At the r²SCAN+rVV10//rev-vdW-DF2 level, the reaction MoBr4* → MoBr3* + Br* on Si-terminated tetragonal MoSi2(112) precovered with 16.9 Si per nm² (1.24 nm² cell) (remark: the same calculation in rev-vdW-DF2 missed its lab check on clean surfaces' barriers; the layer has a lower arrangement that the search missed; the saddle has no imaginary mode on a rigid slab; the surface itself rearranges; counts from the reactant's rearranged layer; the clean surface's value is doubtful) shows a change in transition-state energy from the clean surface, with both energies relative to the gas of -0.04 eV.
At the PBEsol ΔSCF on r²SCAN+rVV10 geometries level, a C atom (in CH4GaO; bonded to 3 H and Ga) of the adsorbed product of the step O-GaMe2* + H2O → O-GaMe(OH)* + CH4 (earlier: GaMe3 binds at O-H and loses Me as CH4) on hydroxylated β-Ga2O3(010) (5.8 terminal OH/nm², 5.8 bridging OH/nm²) (coverage 0.73 per nm²) (remark: not checked against measurements; the product may have lower forms) shows a C 1s core-level shift relative to C bonded to 3 H and Ga in gas-phase GaMe3 of -0.20 eV.
According to rev-vdW-DF2, Pt(acac)2(a) + O(a) = Pt(acac)(a) + CH3C(O)2CHC(CH3)O(a) on Pt(111) (acac: acetylacetonate) (remark: this method puts whole depositions too far uphill) has a ΔE_r (each adsorbed species calculated separately) of 0.71 eV.
At the HSE06 (relaxed in HSE06) + transition-state theory with r²SCAN prefactors level, interstitial H in amorphous In-Zn oxide (In:Zn = 1:5) (150-atom sample no. 1) (remark: a learned potential made the glass; the activation energy is too high, to judge by measurements) shows a log10 of the pre-exponential factor of the diffusion coefficient in cm²/s, q = +1, from 100 to 400 °C of -0.7.